DFT results

Q: What does B3LYP-D4/C-PCM give for the second transition state in the aqueous cleavage of the Si-N bond of SiH2(NH2)-NHSiH3 (a cluster model of hydrogen-rich nitride or polysilazane) by water (helped by H3PO4) (3 further explicit waters, etchant at 1 mol/L, associative path; at this point: 2 H transfers)?
A: The Si–N distance to the leaving group is 1.803 angstrom and the imaginary frequency magnitude is 881 cm-1.

Task: estimate the ωB97X-D3(BJ) result for the vapor-phase conversion of SiHCl3 and SiH3N(CH3)2 into SiHCl2N(CH3)2 and SiH3Cl by exchange of ligands.
Answer: length of the newly formed Si–N bond in the first product 1.69 angstrom, Mayer bond index for the Si-N bond formed in the first product 1.24, Si Hirshfeld charge (first product) 0.37 e, new Si–Cl bond length in the second product 2.05 angstrom, Mayer bond order of the second product's new silicon–chlorine bond 1.13 and q(Si) (Hirshfeld, second product) 0.34 e